DFT results

[MACE-MPA-0 (machine-learned potential)] Pt2B (P63/mmc), Pd substituting for Pt, 1 in 16: substitutional energy = -0.1 eV
[r²SCAN] orthorhombic NbVMoSi (Ama2, orthorhombic): heat of formation = -0.4 eV atom⁻¹
[MACE-MPA-0 (machine-learned potential)] orthorhombic Ag3PS4 (Pmn21, orthorhombic), magnesium substitutional on phosphorus, 1 in every 4 substituted: substitutional energy = 0.1 eV
[GGA-PBEsol] monoclinic Cd2OS(010) (Cm, monoclinic), 9.7 Å thin film: surface energy σ = 0.5 J m⁻²
[LDA] tetragonal Pd8Cu (I4/mmm, tetragonal): near-Fermi-level density of states (DOS, window half-width ≈ 0.2 eV) = 1.687 states/eV per atom
[HSE] monoclinic Pd2AuAgSn4 (P2/m, monoclinic), neutral gold antisite on the silver site, 32-atom cell, chemical potentials of the pure elements (remark: doubtful: it includes the strain energy of another functional's geometry): defect formation energy = -0.5 eV
[r²SCAN] cubic BaSnO3 (Pm-3m, cubic), zinc substitutional on tin, 1 in every 8 substituted: total spin moment ms of the cell = 2 Bohr magnetons, maximum local spin moment = 0.169 Bohr magnetons
[r²SCAN+rVV10] orthorhombic Ca2RhPt3Si4 (C222, orthorhombic): near-Fermi-level density of states (DOS, window half-width ≈ 0.4 eV) = 0.359 states/eV per atom
[vdW-DF2] cubic Cu3SbS4 (P-43m, cubic), zinc substitutional on copper, 1 in every 12 substituted (remark: doubtful: it includes the strain energy of another functional's geometry): substitutional energy = -1.3 eV
[GGA-PBEsol] In10N2AsP5Sb2 (Pm): heat of formation = 0.0 eV atom⁻¹
[OFR2] monoclinic HfSi2 (C2/c, monoclinic), nickel substitutional on silicon (next to 6 Hf and 2 Si), 1 in every 20 substituted: near-Fermi-level density of states (DOS, window half-width ≈ 0.4 eV) = 0.258 states/eV per atom
[r²SCAN] orthorhombic MnWO4 (Cmcm, orthorhombic), neutral manganese vacancy, 36-atom host supercell (remark: not the ground state): average outward relaxation of the first-neighbor shell around the defect = 0.437 Å, largest displacement magnitude among host-lattice atoms = 0.836 Å
[HISS] trigonal NaMgCuF6 (P312, trigonal), neutral native copper interstitial, 27-atom host supercell: calculated energy of the lowest unoccupied state relative to the highest occupied state = 2.496 eV, total spin moment ms of the cell = 5 Bohr magnetons, maximum local spin moment = 1.309 Bohr magnetons
[HSE] M-type LuTaO4 (C2/c), Te substituting for Ta, 1 in 4: unit-cell parameter a = 6.934 Å, lattice parameter b = 10.88 Å, lattice parameter c = 5.055 Å, ⟨dNN⟩ (dopant site, 4-fold coordination) = 1.950 Å, per-atom volume change ΔV/V0 = 1.359 %
[GGA-PBEsol] monoclinic CuInSTe(010) (Cc, monoclinic), 12.4 Å thin film: IP = 4.9 eV
[SCAN+rVV10] rhombohedral Nb3W(0001) (R-3m, rhombohedral), 4.6 Å thin film: near-Fermi-level density of states (DOS, window half-width ≈ 0.2 eV) = 1.044 states/eV per atom
[r²SCAN] monoclinic Rb4In4PoTe3 (Cm, monoclinic): E_mix (ref. RbInPo and RbInTe, both Cmcm) = 1.344 meV per atom
[r²SCAN+rVV10] tetragonal MoCr4 (I4/m, tetragonal) (remark: doubtful: it includes the strain energy of another functional's geometry): heat of formation = 0.3 eV atom⁻¹
[PET-OMat-S (machine-learned potential)] trigonal Hf4ZrS9Te (P3m1, trigonal), neutral sulfur vacancy (site 8 of 9), 45-atom cell, chemical potentials of the pure elements (remark: doubtful: it includes the strain energy of another functional's geometry): defect formation energy = 2.8 eV
[r²SCAN] trigonal YPdTl (P31m, trigonal), neutral palladium vacancy (next to 3 Tl and 6 Y), 27-atom host supercell: near-Fermi-level density of states (DOS, window half-width ≈ 0.4 eV) = 0.595 states/eV per atom
[HSE] orthorhombic AgCu9(110) (Pmmm, orthorhombic), 6.3 Å thin film: calculated band gap Eg = 0.0 eV
[HSE] LaYIrGa, (010) film, about 10 Å thick (on the ordered crystal's own axes), with In for the outermost Ga: near-Fermi-level density of states (DOS, window half-width ≈ 0.2 eV) = 0.556 states/eV per atom
[SOGGA] hexagonal Nb2FeGa3(10-10) (P63/mmc, hexagonal), 13.1 Å thin film: net magnetization = 0.1 μ_B/atom
[optB88-vdW] tetragonal Y4SiGeS2(100) (I-4m2, tetragonal), 5.6 Å thin film: WF = 3.7 eV